Crystal & Case & Theory & Zero-point correction to the activation barrier (from the adsorbed state) [eV] & Zero-point correction to the transition-state energy (relative to the separated reactants) [eV] & Zero-point correction to the adsorption energy before reaction [eV] & Zero-point correction to the reaction energy (from the separated reactants to the product) [eV] \\
\hline
otherwise H-covered Si(001)-2×1 with rebonded SB steps & reaction NH3(g) → NH2* + H* (dissociative adsorption) at two neighbouring rebonded atoms at a step's foot (bare Si and bare Si), 4.73 nm² cell & r2SCAN+rVV10 & -0.18 & -0.04 & 0.13 & -0.01 \\